1. yttrium tritelluride (Cmcm, orthorhombic): r2SCAN+rVV10 DOS at EF 0.20 per eV per atom